chalcostibite CuSbS$_{2}$, +3% axial strain in the [100] direction / DFT-PBEsol / strain energy per atom: 5.268 meV atom⁻¹ / uniaxial normal stress (compression negative): 2.785 GPa
ordered In$_{0.8}$Al$_{0.2}$P (space group Imm2) / mBJ / harmonic mean of the directional hole effective masses: 0.312 m_0
MgV2O6 (space group C2/m), +0.8% biaxial strain in the (001) plane / DFT-PBEsol (remark: doubtful: this method may have relaxed the cell to another structure than the given one) / strain energy per atom: 0.254 meV atom⁻¹ / mean in-plane normal stress in the tension-positive convention: 0.401 GPa
Na$_{2}$SrSiO$_{4}$ (space group I$\bar{4}$2m) / DFT-PBEsol / electron band mass: 0.42 m_0
ordered In$_{0.5}$Al$_{0.5}$P$_{0.75}$Sb$_{0.25}$ (space group Pmm2) / SCAN (remark: doubtful) / harmonic mean of the directional hole effective masses: 0.315 m_0
SrLa$_{2}$S$_{2}$F$_{4}$ (space group I4/mmm), (001) in-plane biaxial strain of +0.5% / DFT-r2SCAN / calculated E$_{gap}$: 2.26 eV
Ta$_{6}$Cr$_{2}$FeCo$_{3}$ (space group Immm) / DFT-PBEsol / E$_{f}$: -0.11 eV atom⁻¹
CsNaHgF6 (space group P312) / HISS+SOC (remark: doubtful) / calculated E$_{gap}$: 1.40 eV
Al$_{2}$InP$_{3}$ (space group P6$_{3}$22), (10$\bar{1}$0) in-plane biaxial strain of -2.4% / DFT-r2SCAN / volume per atom: 17.4 Å3/atom
CsNa$_{2}$YCl$_{6}$ (space group R3) / DFT-r2SCAN / lowest zone-center optical phonon frequency (negative if imaginary): 38.41 1/cm / orientationally averaged electronic relative permittivity ε$_{r}$,∞: 2.538 / orientationally averaged refractive index in the long-wavelength limit: 1.593 / optical anisotropy Δn (n$_{e}$ − n$_{o}$): -0.007
Li3BrICl (space group Cc) / DFT-HSE06 (remark: doubtful: it includes the strain energy of another functional's geometry) / excess enthalpy over a mechanical mixture of Imm2 Li$_{3}$BrI$_{2}$ and Imm2 Li$_{3}$BrCl$_{2}$: 7.094 meV atom⁻¹
Si$_{7}$C (space group Pm) / DFT-r2SCAN / average DOS within approximately ±0.2 eV of the Fermi level: 0.052 states/eV per atom
Ag$_{3}$Te$_{2}$ (space group P$\bar{3}$m1) / r2SCAN+D4 / E$_{f}$: -0.04 eV atom⁻¹
Pb2SnSeTe2 (space group Imm2) / DFT-HSE06 / calculated E$_{gap}$: 0.53 eV
ZnSnCl$_{6}$ (space group R$\bar{3}$) / DFT-PBEsol / harmonic mean of the directional hole effective masses: 0.939 m_0 / shear modulus (VRH average): 18.10 GPa / isotropic Young's modulus in the Voigt–Reuss–Hill (VRH) scheme: 44.97 GPa / stiffness matrix element C11: 45.48 GPa / stiffness matrix element C12: 11.36 GPa
AsOCl (space group P4/nmm) / SevenNet-0+D3(BJ) (machine-learned potential) / lowest zone-center optical phonon frequency (negative if imaginary): -91.11 1/cm
NbMo$_{3}$ (space group Fm$\bar{3}$m) / WC / average DOS within approximately ±0.2 eV of the Fermi level: 0.531 states/eV per atom / Fermi velocity averaged over the Fermi surface: 6.773 10⁵ m/s / shear modulus (VRH average): 110.3 GPa / isotropic Young's modulus in the Voigt–Reuss–Hill (VRH) scheme: 288.8 GPa / stiffness matrix element C11: 452.9 GPa / stiffness matrix element C12: 152.3 GPa
TaNb$_{2}$S$_{6}$H$_{3}$ (space group Cm) / r2SCAN+D3(BJ) / average distance from the S site to its 6 nearest neighbors: 2.517 Å
Ba2ZnAsP (space group Ima2) / DD-RSH-CAM / calculated E$_{gap}$: 1.36 eV
ordered Si$_{0.1}$Ge$_{0.9}$ (space group Cm) / DFT-r2SCAN / density ρ: 5.027 g cm⁻³ / mean distance to the closest neighbouring atom: 2.434 Å / a: 13.24 Å / unit-cell parameter b: 3.995 Å / c: 9.782 Å / ∠(a, c) of the conventional cell: 119.5 °
Cd2HgZnSeS3 (space group Pmm2) / GLLB-SC / electron band mass: 0.12 m_0
Li$_{2}$Cd$_{2}$PBi (space group R3m) / PBEsol+D3 (remark: doubtful: it includes the strain energy of another functional's geometry) / E$_{f}$: -0.33 eV atom⁻¹
Nb$_{2}$S (space group P4/nmm), +3% axial strain in the [110] direction / r2SCAN+rVV10 / volume per atom: 17.4 Å3/atom
Hf$_{3}$P$_{4}$ (space group I$\bar{4}$3d) / PET-OMat-S (machine-learned potential) / longitudinal sound velocity v$_{l}$ (polycrystalline): 4.838 km/s / speed of sound (shear waves, polycrystal): 2.592 km/s / θ$_{D}$ from elastic constants: 334.0 K